Hf0.5Zr0.5O2:(Sc,Ta) in the polar Pca2₁ phase, on 12.5% and 12.5% of cation sites respectively, stress-free, one Hf12Zr12Sc4Ta4O64 SQS, homogeneous ferroelectric reversal, oxygen shifting across the cation planes via the Pbcm phase; r2SCAN+rVV10 (remark: this method missed its lab check; real films switch at far lower fields); intrinsic coercive field from the path's steepest slope (forward): 17.0 MV/cm; intrinsic coercive field from the path's steepest slope (backward): 16.2 MV/cm
wurtzite Al0.83Sc0.17N doped with 16.7% La on the cation sites, cell relaxed to zero stress, single Al32Sc8La8N48 SQS, all units switched together via the layered hexagonal phase; r²SCAN (remark: the same calculation in r2SCAN+rVV10 missed its lab check; real films switch at far lower fields); intrinsic coercive field from the path's steepest slope (forward): 23.8 MV/cm; intrinsic coercive field from the path's steepest slope (backward): 34.7 MV/cm
Hf0.5Zr0.5O2:(Al,Ta) in the polar Pca2₁ phase, on 3.12% and 3.12% of cation sites respectively, stress-free cell, one SQS of composition Hf15Zr15AlTaO64, uniform +P to -P reversal, polar ↔ spacer layers; GGA-PBEsol (remark: the same calculation in r2SCAN+rVV10 missed its lab check; another path to the same state is lower; real films switch at far lower fields); intrinsic coercive field from the path's steepest slope (forward): 12.8 MV/cm; intrinsic coercive field from the path's steepest slope (backward): 13.2 MV/cm
wurtzite ZnO doped with 41.7% Be on the cation sites, cell relaxed to zero stress, single Zn28Be20O48 SQS, all units switched together via the layered hexagonal phase; GGA-PBEsol (remark: the same calculation in r2SCAN+rVV10 missed its lab check; real films switch at far lower fields); intrinsic coercive field from the path's steepest slope (forward): 29.7 MV/cm; intrinsic coercive field from the path's steepest slope (backward): 30.9 MV/cm
Ce-alloyed polar Pca2₁ Hf0.5Zr0.5O2 with Ce on 18.8% of cation sites, stress-free cell, one SQS of composition Hf13Zr13Ce6O64, uniform +P to -P reversal, polar ↔ spacer layers; LDA (remark: the same calculation in r2SCAN+rVV10 missed its lab check; real films switch at far lower fields); intrinsic coercive field from the path's steepest slope (forward): 5.4 MV/cm; intrinsic coercive field from the path's steepest slope (backward): 5.2 MV/cm
Hf0.5Zr0.5O2 (polar orthorhombic, No. 29) doped with V on 6.25% of cation sites and N on 3.12% of anion sites, stress-free, one Hf15Zr15V2O62N2 SQS, homogeneous ferroelectric reversal, oxygen shifting across the cation planes via the Pbcm phase; GGA-PBEsol (remark: the same calculation in r2SCAN+rVV10 missed its lab check; real films switch at far lower fields); intrinsic coercive field from the path's steepest slope (forward): 15.2 MV/cm; intrinsic coercive field from the path's steepest slope (backward): 15.3 MV/cm
Y-doped polar orthorhombic ZrO2 (Pca2₁) with Y on 6.25% of cation sites and charge-compensating vacancies on 1.56% of O sites, stress-free, one Zr30Y2O63 SQS, homogeneous ferroelectric reversal, oxygen shifting across the cation planes via the Pbcm phase; GGA-PBEsol (remark: the same calculation in r2SCAN+rVV10 missed its lab check; real films switch at far lower fields); intrinsic coercive field from the path's steepest slope (forward): 15.6 MV/cm; intrinsic coercive field from the path's steepest slope (backward): 14.7 MV/cm
HfO2, polar orthorhombic phase (Pca21), 0% biaxially strained (011) film, homogeneous polarization reversal along the T-phase path; r²SCAN (remark: the same calculation in r2SCAN+rVV10 missed its lab check; real films switch at far lower fields); intrinsic coercive field from the path's steepest slope (forward): 18.7 MV/cm; intrinsic coercive field from the path's steepest slope (backward): 18.7 MV/cm
polar orthorhombic (Pca21) Hf0.5Zr0.5O2 with Y on 12.5% of the cation sites and Nb on 12.5% of the cation sites, stress-free, one quasi-random Hf12Zr12Y4Nb4O64 cell, uniform polarization reversal through the tetragonal structure; LDA (remark: the same calculation in r2SCAN+rVV10 missed its lab check; real films switch at far lower fields); intrinsic coercive field from the path's steepest slope (forward): 9.3 MV/cm; intrinsic coercive field from the path's steepest slope (backward): 10.6 MV/cm
HfO2 (polar orthorhombic, No. 29) doped with La on 6.25% of cation sites and F on 3.12% of anion sites, stress-free cell, one SQS of composition Hf30La2O62F2, uniform +P to -P reversal, polar ↔ spacer layers; r²SCAN (remark: the same calculation in r2SCAN+rVV10 missed its lab check; real films switch at far lower fields); intrinsic coercive field from the path's steepest slope (forward): 16.2 MV/cm; intrinsic coercive field from the path's steepest slope (backward): 8.8 MV/cm
polar orthorhombic (Pca21) Hf0.5Zr0.5O2 with Ti on 18.8% of the cation sites, stress-free, one quasi-random Hf13Zr13Ti6O64 cell, uniform polarization reversal with the polar and spacer layers swapping roles; LDA (remark: the same calculation in r2SCAN+rVV10 missed its lab check; real films switch at far lower fields); intrinsic coercive field from the path's steepest slope (forward): 11.7 MV/cm; intrinsic coercive field from the path's steepest slope (backward): 14.9 MV/cm
wurtzite AlN with Lu on 8.33% of the cation sites, (0001) film at +2% biaxial strain, one quasi-random Al44Lu4N48 cell, uniform polarization reversal through the layered hexagonal structure; r²SCAN (remark: the same calculation in r2SCAN+rVV10 missed its lab check; real films switch at far lower fields); intrinsic coercive field from the path's steepest slope (forward): 27.4 MV/cm; intrinsic coercive field from the path's steepest slope (backward): 27.4 MV/cm